Relaxed structures from a DFT study of Be on In's site at the P core of the perfect 60° dislocation in InP (F-43m)

They can include metastable forms and reference structures, such as a clean host or a free molecule. Learned potentials proposed many of the starting structures, and made any amorphous part.

The defect in the dipole's cell (BeIn287P288, charge -1), relaxed in r2SCAN:
576
Lattice="19.6787 -20.5315 -0.9592 23.5939 20.5315 0.4259 0 0 16.707" pbc="T T T"
P 23.926 -3.848 -0.058
In 19.027 -2.98 -0.066
In 26.337 -2.992 -0.054
P 16.694 -3.884 0.043
P 21.707 -7.256 0.125
P 29.089 -7.19 0.139
In 24.111 -6.41 0.093
P 31.574 -3.569 0.094
P 21.517 -17.534 0.211
In 23.979 -16.661 0.203
P 24.137 -14.092 0.224
In 26.585 -13.262 0.23
P 26.642 -10.673 0.193
In 21.774 -9.816 0.201
In 29.076 -9.806 0.217
In 16.888 -6.416 0.208
In 31.516 -6.227 0.193
In 16.809 -16.675 0.271
P 16.947 -14.121 0.338
In 19.344 -13.238 0.263
P 19.375 -10.683 0.261
P 11.495 -1.019 0.259
In 14.617 -9.827 0.397
P 14.535 -7.307 0.406
Be 11.993 -3.177 0.413
In 34.204 -2.892 0.41
P 12.245 -10.714 0.533
In 9.854 -6.551 0.634
P 42.141 -0.464 0.584
In 37.473 0.437 0.617
P 10.062 -4.076 0.742
P 34.999 -0.415 0.696
P 7.442 -7.308 0.764
P 38.003 2.957 0.77
In 5.373 -2.933 0.931
In 33.451 4.068 0.943
In 35.86 7.307 0.89
P 33.443 6.571 1.003
P 6.073 -0.451 1.135
In 1.326 0.464 1.104
P 31.093 3.183 1.07
In 31.036 10.708 1.107
In 8.643 0.368 1.155
P 9.224 2.9 1.198
In 28.667 7.362 1.176
P 28.635 9.886 1.208
In 11.795 3.615 1.285
P 11.774 6.261 1.258
P 26.317 6.426 1.304
In 14.189 7.205 1.32
P 14.209 9.825 1.257
P 21.487 9.812 1.342
In 16.645 10.67 1.324
In 23.886 10.693 1.308
P 23.955 13.25 1.346
P 16.727 13.256 1.327
In 26.352 14.153 1.298
P 16.855 2.952 1.446
In 26.448 3.881 1.357
P 19.114 6.389 1.382
In 21.517 7.25 1.369
In 19.175 14.092 1.367
P 19.406 16.655 1.435
P 26.555 16.7 1.395
In 21.868 17.547 1.438
P 14.94 -0.548 1.488
P 24.108 2.96 1.468
In 19.257 3.822 1.471
In 17.266 0.398 1.647
P 22.16 -0.464 1.725
P 29.319 -0.421 1.715
In 24.522 0.425 1.712
P 20.268 -3.85 2.043
In 22.649 -2.992 2.005
In 31.422 0.857 2.019
P 27.675 -3.804 2.072
In 15.393 -3.03 2.073
In 30.117 -2.897 2.12
P 25.371 -7.245 2.193
In 20.477 -6.4 2.207
In 27.793 -6.383 2.21
P 13.049 -3.866 2.247
In 20.358 -16.659 2.305
P 20.522 -14.1 2.346
In 22.941 -13.233 2.314
P 22.989 -10.667 2.291
P 30.276 -10.723 2.32
In 25.411 -9.821 2.274
P 18.101 -7.274 2.296
P 32.73 -7.162 2.305
P 17.935 -17.567 2.35
In 15.804 -13.224 2.437
In 18.184 -9.817 2.354
P 15.802 -10.688 2.472
In 13.328 -6.369 2.467
In 35.203 -6.39 2.454
P 35.393 -3.81 2.506
In 11.054 -9.895 2.635
In 37.913 -2.993 2.568
P 11.018 -7.398 2.702
P 38.565 -0.486 2.698
In 41.019 0.434 2.679
In 8.877 -3.205 2.809
In 34.048 0.683 2.826
In 6.302 -6.43 2.865
In 36.952 3.922 2.872
P 6.446 -3.9 2.973
P 34.559 3.163 3.009
P 37.014 6.447 2.963
In 32.262 7.381 3.106
P 2.455 -0.428 3.188
In 4.936 0.455 3.21
P 5.482 2.991 3.25
In 29.917 4.05 3.171
P 32.224 9.889 3.179
P 9.566 -0.745 3.275
In 7.996 3.79 3.279
P 8.105 6.379 3.284
P 29.871 6.557 3.251
In 10.569 7.184 3.335
In 13.004 10.742 3.331
In 27.454 10.732 3.307
In 13.551 0.248 3.432
P 13.136 2.841 3.392
P 15.451 6.369 3.426
In 25.115 7.283 3.395
P 17.863 9.81 3.419
P 25.074 9.833 3.388
In 20.283 10.666 3.431
P 27.494 13.268 3.37
In 22.785 14.114 3.442
P 27.647 3.01 3.451
In 15.55 3.777 3.501
In 22.892 3.839 3.544
P 22.737 6.396 3.46
In 17.872 7.232 3.461
P 20.366 13.232 3.453
P 23.016 16.671 3.52
In 25.442 17.589 3.493
P 20.514 2.965 3.579
P 18.545 -0.457 3.775
P 25.758 -0.472 3.835
In 20.913 0.419 3.781
In 28.074 0.498 3.764
P 23.925 -3.849 4.119
In 19.002 -2.983 4.097
In 26.336 -2.992 4.124
P 16.654 -3.88 4.186
P 21.706 -7.256 4.302
P 29.089 -7.19 4.317
In 24.111 -6.41 4.27
P 31.574 -3.569 4.272
P 21.517 -17.533 4.388
In 16.809 -16.674 4.448
In 23.979 -16.662 4.38
P 24.138 -14.092 4.402
In 26.585 -13.261 4.408
In 19.344 -13.238 4.441
P 19.375 -10.683 4.439
P 26.642 -10.672 4.371
In 21.774 -9.816 4.378
In 29.077 -9.806 4.396
In 16.885 -6.41 4.378
In 31.516 -6.226 4.37
P 11.438 -0.645 4.443
P 16.947 -14.12 4.515
P 14.516 -7.276 4.542
In 12.096 -3.115 4.506
In 14.609 -9.807 4.557
In 34.204 -2.892 4.587
P 12.244 -10.71 4.707
In 9.833 -6.607 4.804
P 42.142 -0.464 4.761
In 37.474 0.437 4.794
P 7.415 -7.329 4.94
P 9.82 -4.122 4.937
P 34.999 -0.415 4.873
P 38.004 2.957 4.947
In 5.404 -2.94 5.078
In 33.451 4.069 5.119
In 35.861 7.31 5.065
P 31.093 3.184 5.247
P 33.444 6.573 5.178
P 6.052 -0.448 5.311
In 8.592 0.369 5.321
In 1.326 0.465 5.279
In 31.021 10.691 5.282
P 9.217 2.893 5.372
P 11.774 6.253 5.435
In 28.662 7.355 5.352
P 14.208 9.826 5.435
P 28.622 9.877 5.384
In 11.796 3.601 5.458
In 26.446 3.878 5.534
P 26.313 6.422 5.48
In 14.187 7.207 5.498
In 21.519 7.25 5.546
P 21.489 9.813 5.518
In 16.645 10.671 5.502
In 23.888 10.694 5.483
P 16.727 13.257 5.505
P 23.959 13.251 5.521
In 19.175 14.092 5.544
In 26.356 14.154 5.47
P 16.856 2.955 5.623
P 24.106 2.958 5.645
In 19.26 3.821 5.649
P 19.116 6.389 5.559
P 19.405 16.656 5.612
P 26.576 16.701 5.559
In 21.867 17.547 5.615
P 14.926 -0.557 5.655
In 17.259 0.401 5.819
P 22.161 -0.465 5.905
P 29.319 -0.421 5.892
In 24.522 0.424 5.89
P 20.254 -3.849 6.211
P 27.674 -3.805 6.249
In 22.64 -2.995 6.177
In 31.422 0.857 6.196
In 15.488 -3.012 6.286
In 30.115 -2.897 6.298
P 25.37 -7.246 6.371
In 20.472 -6.398 6.381
In 27.792 -6.384 6.388
P 17.935 -17.566 6.528
In 20.358 -16.659 6.483
P 20.522 -14.1 6.524
In 22.941 -13.234 6.492
P 22.988 -10.667 6.469
P 30.277 -10.726 6.497
In 18.18 -9.815 6.529
In 25.411 -9.822 6.453
P 18.094 -7.27 6.467
P 32.73 -7.162 6.483
In 15.801 -13.214 6.609
P 15.792 -10.674 6.638
In 35.203 -6.39 6.631
In 13.361 -6.464 6.674
P 13.197 -3.949 6.651
P 35.394 -3.81 6.683
In 37.914 -2.993 6.746
In 11.052 -9.903 6.811
P 11.016 -7.4 6.879
P 38.567 -0.486 6.876
In 41.021 0.435 6.857
In 6.294 -6.439 7.046
In 34.048 0.684 7.002
In 36.953 3.924 7.048
In 8.798 -3.179 7.056
P 37.014 6.449 7.139
P 6.389 -3.906 7.166
P 34.559 3.164 7.185
In 29.916 4.048 7.348
In 32.261 7.378 7.283
P 2.451 -0.429 7.365
In 4.926 0.455 7.395
P 5.481 2.989 7.426
P 29.87 6.555 7.427
P 32.22 9.887 7.355
P 9.528 -0.734 7.455
In 7.995 3.788 7.456
P 8.105 6.377 7.461
In 10.57 7.181 7.512
In 13.003 10.742 7.509
In 27.449 10.728 7.485
P 27.486 13.264 7.549
In 13.558 0.248 7.616
P 13.137 2.836 7.571
P 27.646 3.009 7.628
P 15.451 6.368 7.603
P 22.736 6.394 7.637
In 17.872 7.231 7.638
In 25.114 7.281 7.573
P 17.863 9.81 7.596
P 25.07 9.83 7.566
In 20.284 10.665 7.608
P 20.367 13.232 7.629
In 22.786 14.114 7.617
In 15.55 3.777 7.68
In 22.893 3.838 7.721
P 23.023 16.67 7.692
In 25.453 17.586 7.659
P 20.514 2.965 7.757
P 18.541 -0.458 7.949
In 28.074 0.497 7.942
P 25.757 -0.473 8.014
In 20.91 0.421 7.957
P 23.916 -3.848 8.295
In 19.034 -2.979 8.292
In 26.33 -2.993 8.3
In 24.107 -6.409 8.446
P 16.692 -3.879 8.404
P 31.575 -3.57 8.448
P 26.642 -10.677 8.548
P 21.701 -7.253 8.478
P 29.089 -7.192 8.493
In 31.516 -6.228 8.547
P 21.518 -17.536 8.565
In 16.807 -16.669 8.624
In 23.98 -16.665 8.559
P 24.138 -14.095 8.579
In 26.587 -13.267 8.588
In 19.342 -13.235 8.617
P 19.37 -10.679 8.615
In 21.77 -9.814 8.554
In 29.077 -9.809 8.573
In 16.897 -6.415 8.562
P 11.418 -0.634 8.596
P 16.943 -14.113 8.689
In 14.618 -9.831 8.75
P 14.538 -7.303 8.761
In 12.068 -3.089 8.801
In 34.204 -2.892 8.764
P 12.243 -10.71 8.885
P 42.144 -0.465 8.938
In 9.832 -6.621 8.988
P 34.999 -0.414 9.049
In 37.474 0.438 8.97
P 7.413 -7.332 9.118
P 9.806 -4.135 9.126
P 38.003 2.958 9.124
In 35.86 7.309 9.242
In 5.37 -2.938 9.276
In 33.451 4.068 9.296
P 31.093 3.183 9.423
P 33.443 6.572 9.356
P 6.041 -0.451 9.493
In 8.579 0.373 9.518
In 1.329 0.461 9.461
In 28.661 7.353 9.53
In 31.019 10.686 9.46
P 9.215 2.892 9.551
In 11.797 3.595 9.641
P 11.774 6.249 9.613
P 14.208 9.824 9.612
P 28.62 9.875 9.561
In 26.445 3.876 9.711
P 19.114 6.387 9.736
P 26.312 6.421 9.658
In 14.186 7.204 9.676
In 21.517 7.248 9.723
P 21.487 9.811 9.695
In 16.645 10.67 9.679
In 23.885 10.692 9.661
P 23.954 13.248 9.699
P 16.728 13.256 9.681
In 19.176 14.092 9.721
In 26.351 14.15 9.65
P 26.552 16.698 9.744
P 14.919 -0.561 9.835
P 16.852 2.951 9.801
P 24.105 2.957 9.823
In 19.257 3.819 9.827
P 19.411 16.655 9.788
In 21.875 17.545 9.79
In 17.256 0.396 9.994
P 22.156 -0.465 10.082
P 29.32 -0.421 10.068
In 24.519 0.423 10.067
P 20.257 -3.848 10.41
P 27.674 -3.805 10.423
In 22.642 -2.994 10.362
In 31.423 0.856 10.371
P 25.369 -7.246 10.545
In 15.479 -3.015 10.486
In 30.116 -2.897 10.473
P 22.987 -10.667 10.643
In 25.41 -9.822 10.627
In 20.475 -6.398 10.563
In 27.792 -6.384 10.563
P 17.935 -17.566 10.701
In 20.358 -16.66 10.658
P 20.521 -14.101 10.698
In 22.94 -13.234 10.666
P 30.277 -10.73 10.674
In 18.181 -9.814 10.71
P 18.097 -7.269 10.656
P 32.73 -7.164 10.659
In 15.802 -13.218 10.792
P 15.796 -10.68 10.834
In 35.203 -6.391 10.807
In 13.358 -6.456 10.873
P 13.189 -3.938 10.914
P 35.394 -3.811 10.859
In 37.915 -2.994 10.921
In 11.053 -9.904 10.992
In 41.02 0.435 11.031
P 11.016 -7.401 11.062
P 38.566 -0.486 11.051
In 6.292 -6.441 11.227
In 8.791 -3.188 11.248
In 34.048 0.684 11.179
In 36.952 3.924 11.225
P 6.382 -3.909 11.348
P 37.014 6.449 11.316
P 34.559 3.164 11.362
P 2.457 -0.431 11.547
In 29.917 4.048 11.524
In 32.262 7.377 11.461
P 32.221 9.886 11.532
P 9.531 -0.749 11.631
In 4.937 0.45 11.59
P 5.481 2.986 11.607
In 7.996 3.775 11.642
P 8.106 6.368 11.641
P 29.87 6.555 11.604
In 10.57 7.175 11.691
P 25.068 9.828 11.743
In 13.003 10.739 11.686
In 27.447 10.726 11.663
P 27.485 13.262 11.726
In 13.573 0.241 11.817
P 13.135 2.829 11.753
P 27.647 3.009 11.804
P 15.449 6.365 11.78
P 22.733 6.392 11.815
In 17.87 7.229 11.815
In 25.112 7.279 11.75
P 17.862 9.808 11.773
In 20.282 10.664 11.785
P 20.366 13.23 11.807
In 22.785 14.113 11.796
P 20.51 2.962 11.936
In 15.546 3.774 11.859
In 22.889 3.836 11.899
P 23.02 16.669 11.874
In 25.449 17.586 11.851
P 18.53 -0.46 12.13
In 20.902 0.416 12.135
In 28.074 0.498 12.118
P 25.758 -0.473 12.189
P 23.927 -3.85 12.471
In 19.008 -2.981 12.483
In 26.337 -2.993 12.476
In 24.111 -6.411 12.623
P 16.659 -3.871 12.617
P 31.574 -3.569 12.624
P 21.517 -17.534 12.741
In 23.979 -16.663 12.736
P 26.641 -10.674 12.722
In 21.773 -9.816 12.73
In 29.076 -9.807 12.747
P 21.706 -7.256 12.655
P 29.088 -7.191 12.668
In 16.887 -6.407 12.745
In 31.516 -6.227 12.723
In 16.809 -16.675 12.8
P 24.137 -14.093 12.754
In 26.585 -13.264 12.76
In 19.344 -13.238 12.793
P 19.375 -10.683 12.791
P 11.422 -0.639 12.765
P 16.947 -14.121 12.867
In 14.613 -9.815 12.937
In 34.204 -2.892 12.94
P 14.528 -7.287 12.963
P 12.245 -10.711 13.063
In 12.058 -3.094 13.097
P 42.141 -0.464 13.114
In 37.473 0.437 13.147
In 9.835 -6.62 13.177
P 34.999 -0.415 13.225
P 7.414 -7.335 13.296
P 9.785 -4.137 13.319
P 38.003 2.957 13.3
In 35.861 7.308 13.42
In 5.392 -2.939 13.472
In 33.451 4.069 13.473
P 33.443 6.573 13.534
In 1.326 0.463 13.637
P 31.093 3.184 13.601
In 31.02 10.685 13.638
P 6.071 -0.456 13.679
In 8.646 0.328 13.739
P 9.219 2.871 13.735
In 28.661 7.352 13.706
P 28.621 9.874 13.738
In 11.792 3.581 13.825
P 11.774 6.24 13.791
P 26.312 6.421 13.834
P 14.207 9.82 13.789
In 23.885 10.691 13.839
In 26.352 14.151 13.829
In 26.446 3.877 13.887
P 19.111 6.383 13.913
In 14.184 7.199 13.855
In 21.515 7.246 13.9
P 21.486 9.809 13.872
In 16.643 10.667 13.856
P 23.955 13.248 13.877
P 16.726 13.254 13.858
In 19.174 14.091 13.898
P 26.566 16.698 13.927
P 14.891 -0.553 14.043
P 16.846 2.943 13.979
P 24.106 2.957 13.999
In 19.25 3.814 14.006
P 19.406 16.654 13.965
In 21.868 17.546 13.968
P 29.32 -0.421 14.245
In 17.234 0.383 14.177
In 24.521 0.424 14.242
P 22.159 -0.466 14.256
In 22.651 -2.994 14.534
P 20.271 -3.852 14.576
P 27.676 -3.805 14.601
In 30.117 -2.897 14.65
In 31.422 0.857 14.55
P 25.371 -7.246 14.723
In 20.477 -6.402 14.738
In 27.793 -6.383 14.74
In 15.379 -3.027 14.693
In 20.358 -16.659 14.835
In 22.94 -13.233 14.843
P 22.989 -10.667 14.82
P 30.276 -10.725 14.849
In 25.411 -9.821 14.804
P 18.101 -7.274 14.827
P 32.73 -7.163 14.835
P 17.935 -17.567 14.88
P 20.522 -14.101 14.876
In 18.184 -9.817 14.884
In 15.804 -13.224 14.966
P 15.801 -10.689 15.005
In 35.202 -6.391 14.984
P 35.393 -3.811 15.036
In 13.343 -6.382 15.064
In 37.913 -2.993 15.098
In 11.056 -9.899 15.168
P 11.025 -7.403 15.243
P 38.565 -0.486 15.228
In 41.019 0.434 15.209
P 13.085 -3.881 15.275
In 6.291 -6.449 15.405
In 34.048 0.683 15.356
In 36.952 3.923 15.402
P 6.397 -3.923 15.543
In 8.812 -3.22 15.482
P 34.559 3.163 15.539
P 37.014 6.447 15.493
In 32.262 7.38 15.639
P 2.455 -0.429 15.721
In 29.917 4.049 15.702
P 32.224 9.889 15.709
In 4.936 0.451 15.756
P 5.482 2.989 15.781
In 7.997 3.785 15.81
P 8.105 6.376 15.813
P 29.871 6.556 15.781
In 27.449 10.724 15.841
P 9.597 -0.803 15.857
P 13.107 2.783 15.938
In 10.569 7.182 15.861
In 25.113 7.279 15.927
P 17.858 9.8 15.949
P 25.07 9.828 15.92
In 13.003 10.741 15.861
P 27.483 13.259 15.904
In 13.481 0.173 16.037
P 27.647 3.01 15.981
In 15.523 3.742 16.036
P 15.441 6.344 15.957
P 22.735 6.393 15.991
In 17.862 7.219 15.991
In 20.279 10.66 15.961
P 20.365 13.228 15.983
In 22.783 14.112 15.972
P 23.017 16.669 16.049
In 25.445 17.587 16.023
P 20.514 2.964 16.11
In 22.891 3.838 16.075
P 18.54 -0.459 16.301
In 20.908 0.419 16.308
In 28.074 0.498 16.295
P 25.758 -0.472 16.365
